| Formula | Space group | System | Functional | Remark | ΔH relative to P3m1 [meV per atom] |
|---|---|---|---|---|---|
| CoCu | P$\bar{6}$m2, No. 187 | at 2 GPa | LAK | doubtful: it includes the strain energy of another functional's geometry | 28.66 |